DFT results

## a-InGaZnO4 (low density, 5.53 g/cc), O atom (bonded to 1 In, 1 Ga and 2 Zn; 3.89 Å from the defect) at an O vacancy (charge +2; the missing O was bonded to 3 In and 1 Zn; nearest metals In at 2.2 Å, In at 2.4 Å, In at 2.8 Å, In at 3.3 Å and Zn at 3.5 Å)
DFT-r2SCAN results
remark: not checked against measurements; a learned potential made the glass; includes a lasting rearrangement of the glass; without the cell's charged background, about 0.2 eV higher per unit of positive charge; with the core hole its sign may differ
initial-state O 1s binding-energy shift (relative to its element's mean in the defect-free film): 0.40 eV
initial-state O 1s binding-energy shift (relative to the same atom without the defect): -0.17 eV